CoNi2PdAl4 in R-3m, No. 166 was studied in DFT-r2SCAN, where its N(E_F) equals 0.40 per eV per atom.
Within DFT-r2SCAN, HfFeCo in Imma, No. 74 is found to have a modulus of the Hf atomic spin moment with SO coupling of 0.39 Bohr magnetons, a modulus of the Fe atomic spin moment with SO coupling of 2.53 Bohr magnetons, a modulus of the Co atomic spin moment with SO coupling of 1.37 Bohr magnetons and a total spin mag. moment incl. SO coupling of 3.00 μB per formula unit.
ScZrRu in Ima2, No. 46 was studied in DFT-r2SCAN, where its spectral width of the indefinite-permittivity range equals 0.00 eV and its average interband ε₂ between 800 and 2500 nm equals 42.
Within DFT-r2SCAN, BaCaMnS3 in Pnma, No. 62 is found to have a Neel temperature of 43 K, a T_MFA of 265 K, a paramagnetic Curie temperature θ_p of -309 K, a magnon bandwidth W of 30 meV and a spin-wave velocity v_sw (maximum) of 18 km/s.
Hg2NpO4 in P-1, No. 2 was studied in r²SCAN+rVV10 shifted to the HSE06 gap, where its calculated optical absorption onset relative to E_g equals 0.04 eV, its energy at which direct absorption first reaches 10 per micrometre equals 2.43 eV, its direct contribution to the absorption coefficient at 589 nm equals 0.79 per μm and its photovoltaic efficiency limit of a 0.5 μm film from direct optical transitions equals 20.1 %.
Within DFT-r2SCAN, MgZr4S8 in C2/m, No. 12 is found to have a N(E_F) of 0.39 per eV per atom.
Within r²SCAN+rVV10, SrYCuTe3 in P21/m is found to have a stiffness coefficient c44 of 19.5 GPa, a stiffness coefficient c55 of 19.2 GPa, a stiffness coefficient c66 of 35.9 GPa, a stiffness coefficient c15 of -1.9 GPa, a stiffness coefficient c25 of -2.4 GPa and a stiffness coefficient c35 of 1.7 GPa.
C12H8CuIN4 in P-1, No. 2 was studied in r²SCAN+rVV10, where its C–H nearest-neighbor distance equals 1.08 Å, its C–N nearest-neighbor distance equals 1.16 Å, its closest C–C contact distance equals 1.38 Å, its Cu–N nearest-neighbor distance equals 2.01 Å and its Cu–I nearest-neighbor distance equals 2.63 Å.